Computed values

YAG (Y3Al5O12) in No. 230, Ir_Y center by DFT (r2SCAN) (remark: this charge state isn't settled) => Bader charge of the Ir atom in charge state 0 1.42 e